| Formula | System | Method | Remark | Adatom adsorption energy vs. free atom, sign chosen so that positive means bound [eV] |
|---|---|---|---|---|
| one Pt atom adsorbed on (2×1)-O/Mo(110) with 1/2 ML O at 3-fold hollow sites | reactive adsorption included | r2SCAN+rVV10 | this method missed its lab check; may include a change of the surface itself; it reacts with the surface, and a lower structure may well be missing | 5.68 |
| single Mn adatom on bare CoSi2(111), ending in a Si-Co-Si trilayer | unreacted on the surface | RPBE | the same calculation in r2SCAN+rVV10 missed its lab check | 3.93 |
| single Pd adatom on a MoTe2 monolayer | unreacted on the surface | HSE06+D3(BJ)//r2SCAN+rVV10 | the same calculation in r2SCAN+rVV10 missed its lab check | 2.64 |
| individual Ru adatom on the (2×1) reconstruction of Si(100) with all dimer atoms singly H-terminated | reactive adsorption included | DFT-PBEsol | the same calculation in r2SCAN+rVV10 missed its lab check; an atom lies within the surface; it reacts with the surface, and a lower structure may well be missing | 6.28 |